{"formula": "amorphous-phase InGaZnO4", "case": "Ga atom (bonded to 4 O; 2.92 Å from the defect) at an O vacancy holding one H (charge +1; as H on metal; the missing O was bonded to 1 In, 1 Ga and 1 Zn; nearest metals Zn at 1.9 Å, Ga at 2.0 Å, In at 2.2 Å, Ga at 2.6 Å and Ga at 2.9 Å)", "xc": "r²SCAN", "remark": "such values missed their lab check; a learned potential made the glass", "gallium-71 quadrupolar coupling C_Q [MHz]": -10.6, "quadrupolar asymmetry parameter η_Q": 0.36}